{"formula": "Pt deposition on an Pt(111) substrate by thermal ALD with sequential exposures to Pt(CH3)2(CO)2 and then (CH3)3CNH2", "case": "doses: 10 Pa for 2 s then 100 Pa for 10 s, with 5 s purges", "xc": "a mean-field microkinetic model on r2SCAN+rVV10//rev-vdW-DF2 (worse than guessing on published processes)", "remark": "this model missed its lab check; the model has no sink for the precursor's carbon, so any that stays limits growth; no growth of Pt, with solid C favoured; that may be false, as this functional puts deposition too far uphill", "net Pt growth per cycle (100 °C) [atoms/nm²]": 0.15}